Computed values

Compound  Space group  System  Functional  Remark  Result
tetragonal Sc4PtIn3  P4/mmm, no. 123  (110) face, 9.1 Å thick film  BEEF-vdW  doubtful  mean density of states in a window of roughly ±0.2 eV centred on EF 0.753 states/eV per atom
hexagonal Ti4InC2P  P-6m2, no. 187  -  LDA  -  mean density of states in a window of roughly ±0.2 eV centred on EF 0.514 states/eV per atom
tetragonal Au3SnSb2  I4/mmm, no. 139  (100) face, 8.0 Å thick film  r2SCAN  doubtful  mean density of states in a window of roughly ±0.2 eV centred on EF 0.429 states/eV per atom
orthorhombic Ti5Ir6Zn  Immm, no. 71  (001) face, 6.2 Å thick film  HSE06  -  mean density of states in a window of roughly ±0.2 eV centred on EF 0.710 states/eV per atom
tetragonal MgSc2Ir  P4/mmm, no. 123  (110) face, 17.6 Å thick film  r2SCAN  doubtful  mean density of states in a window of roughly ±0.2 eV centred on EF 0.562 states/eV per atom
orthorhombic Ca3FeN3  Cmcm, no. 63  (001) face, 5.0 Å thick film  PBEsol+SOC  -  mean density of states in a window of roughly ±0.2 eV centred on EF 0.350 states/eV per atom; largest local spin magnetic moment μ_spin 1.854 μ_B; maximum absolute site-resolved orbital moment m_orb 0.029 μ_B
trigonal Cr2Al  P-3m1, no. 164  -  HISS  -  mean density of states in a window of roughly ±0.2 eV centred on EF 0.397 states/eV per atom; mean Fermi speed 6.323 10⁵ m/s
BaPdGe3  -  (100) thin film, around 9 angstroms thick, outermost palladium swapped out for rhodium  HSE06  -  mean density of states in a window of roughly ±0.2 eV centred on EF 0.499 states/eV per atom
Ag2Cu3  -  (101) thin film, around 8 angstroms thick, outermost silver swapped out for iridium  rVV10  -  mean density of states in a window of roughly ±0.2 eV centred on EF 0.579 states/eV per atom
orthorhombic plutonium  Fddd, no. 70  (010) face, 6.9 Å thick film  PBEsol  -  mean density of states in a window of roughly ±0.2 eV centred on EF 3.139 states/eV per atom
MgFe6Ge4  -  (0001) thin film, thickness t ≈ 13 Å (ordered-cell indices), Si substitution at the outermost Ge sites  HSE06  -  mean density of states in a window of roughly ±0.2 eV centred on EF 0.302 states/eV per atom; spin polarization near the Fermi level -24.96 %; largest local spin magnetic moment μ_spin 3.039 μ_B
tetragonal Rh4Pt  I4/m, no. 87  (101) face, 9.7 Å thick film  PBEsol  -  mean density of states in a window of roughly ±0.2 eV centred on EF 1.557 states/eV per atom
SrMg2Ag  -  (001) film, about 13 Å thick  MS-PBEl  doubtful  mean density of states in a window of roughly ±0.2 eV centred on EF 0.557 states/eV per atom
tetragonal Fe2PtPd  P4/mmm, no. 123  (110) face, 7.6 Å thick film  PBEsol  -  mean density of states in a window of roughly ±0.2 eV centred on EF 1.006 states/eV per atom; spin polarization near the Fermi level -61.40 %; largest local spin magnetic moment μ_spin 3.176 μ_B
trigonal Co2In3  P-3m1, no. 164  (10-10) face, 11.3 Å thick film  r2SCAN  -  mean density of states in a window of roughly ±0.2 eV centred on EF 0.554 states/eV per atom; spin polarization near the Fermi level -34.32 %; largest local spin magnetic moment μ_spin 1.761 μ_B
Mg3Si2  -  (100) film, about 8 Å thick, with In for the outermost Mg  PBEsol  -  mean density of states in a window of roughly ±0.2 eV centred on EF 0.346 states/eV per atom
tetragonal Fe4PtPd2Ni3  P4mm, no. 99  (110) face, 3.7 Å thick film  r2SCAN  -  mean density of states in a window of roughly ±0.2 eV centred on EF 0.713 states/eV per atom; spin polarization near the Fermi level -55.83 %; largest local spin magnetic moment μ_spin 3.343 μ_B
tetragonal Cu7GaSi2  I4/mmm, no. 139  (100) face, 7.9 Å thick film  LDA  -  mean density of states in a window of roughly ±0.2 eV centred on EF 0.338 states/eV per atom
orthorhombic CaNiGa2  Cmcm, no. 63  (001) face, 6.9 Å thick film  r2SCAN+rVV10  doubtful  mean density of states in a window of roughly ±0.2 eV centred on EF 0.459 states/eV per atom
Ti3InAl2  P4/mmm  -  r2SCAN+SOC  -  mean density of states in a window of roughly ±0.2 eV centred on EF 0.754 states/eV per atom
hexagonal Ag3Al  P-6m2, no. 187  (11-20) face, 5.8 Å thick film  HISS  doubtful  mean density of states in a window of roughly ±0.2 eV centred on EF 0.262 states/eV per atom
orthorhombic Y3CTe  Cmcm, no. 63  (100) face, 7.6 Å thick film  SOGGA  -  mean density of states in a window of roughly ±0.2 eV centred on EF 0.689 states/eV per atom
Hf2Zr3C5  C2/m  (100) surface, 19.0 Å film  HISS  -  mean density of states in a window of roughly ±0.2 eV centred on EF 0.214 states/eV per atom
CaAu3Zn3  -  (0001) thin film, thickness t ≈ 10 Å (ordered-cell indices), Ba substitution at the outermost Ca sites  r2SCAN  -  mean density of states in a window of roughly ±0.2 eV centred on EF 0.359 states/eV per atom
tetragonal RhPd8  I4/mmm, no. 139  -  WC  -  mean density of states in a window of roughly ±0.2 eV centred on EF 2.223 states/eV per atom
rhombohedral Co3Sn4  R-3m, no. 166  (0001) face, 8.8 Å thick film  PBEsol  -  mean density of states in a window of roughly ±0.2 eV centred on EF 0.754 states/eV per atom
tetragonal LaRhPF  P4/nmm, no. 129  -  PBEsol  -  mean density of states in a window of roughly ±0.2 eV centred on EF 0.364 states/eV per atom
tetragonal Fe5Al4Si  P4/mmm, no. 123  (110) face, 8.0 Å thick film  BLYP  -  mean density of states in a window of roughly ±0.2 eV centred on EF 0.911 states/eV per atom; spin polarization near the Fermi level -51.81 %; largest local spin magnetic moment μ_spin 1.923 μ_B
Zr2C  R-3m  (10-11) surface, 11.3 Å film  PBEsol  -  mean density of states in a window of roughly ±0.2 eV centred on EF 0.675 states/eV per atom
hexagonal Sc3IrGa5  P-62m, no. 189  (10-10) face, 17.1 Å thick film  r2SCAN  -  mean density of states in a window of roughly ±0.2 eV centred on EF 0.489 states/eV per atom
Zr4In2N  I41/amd  (001) surface, 13.8 Å film  HISS  -  mean density of states in a window of roughly ±0.2 eV centred on EF 0.560 states/eV per atom
tetragonal Pt4Ag  I4/m, no. 87  -  vdW-DF3-opt2  -  mean density of states in a window of roughly ±0.2 eV centred on EF 1.235 states/eV per atom